Calculated properties

NaAuTe (space group No. 194), Zn on the Au site, substituted fraction x = 1/8 by r²SCAN (remark: doubtful) => ΔE_sub 0.46 eV
hafnium(IV) sulfide (space group No. 166), two-dimensional crystal, layer number N = 1 by r2SCAN+rVV10 => direction-averaged hole mass mh (harmonic mean) 0.266 mₑ
MoSTe, two-dimensional crystal by MS-PBEl => ionization potential 5.17 eV
SrCaNCl (space group No. 160), (11-20)-oriented surface, 7.5 Å thin film by HSE => computed electronic band gap 1.72 eV
scheelite-type yttrium vanadate, neutral O self-interstitial, 24-site supercell, all Δμ = 0 relative to the elemental phases by GGA-PBEsol => defect formation energy 1.65 eV
Hf4VS9Te (space group No. 156), neutral missing Hf atom (site 3 of 4), 45-atom supercell by r2SCAN+D3(BJ) (remark: doubtful: the cells may differ in a second way, such as a distortion that only some of them made, so their differences needn't come from the stated change) => electronic density of states near the Fermi level (within about 0.4 eV) 0.153 states/eV per atom, spin polarization near the Fermi level 60.13 %, total spin moment ms of the cell 4.051 Bohr magnetons, highest spin moment of any atom 1.552 Bohr magnetons
K2CdGeSeS3 (space group No. 8) by SCAN (remark: doubtful) => direction-averaged hole mass mh (harmonic mean) 0.893 mₑ
Mg3Y3Rh2Zn (space group P31m), Hf substituting for Y, 1 in 9 by r2SCAN+SOC (remark: doubtful: it includes the strain energy of another functional's geometry) => ΔE_sub 0.61 eV
Rb2AgCl7 (space group No. 12) by GGA-PBEsol => volume 29.2 Å³ per atom
Mn2Pd6Ag (space group No. 12) by r²SCAN (remark: not the ground state) => electronic density of states near the Fermi level (within about 0.2 eV) 0.460 states/eV per atom, spin polarization near the Fermi level -20.72 %, highest spin moment of any atom 4.329 Bohr magnetons
YScMn2CSi2 (space group No. 8), (010)-oriented surface, 3.7 Å thin film by r²SCAN => magnetic moment per atom 1.06 Bohr magnetons per atom
Pb5Se2Te3 (space group No. 139), (100)-oriented surface, 6.7 Å thin film by HSE (remark: doubtful) => vacuum work function 4.33 eV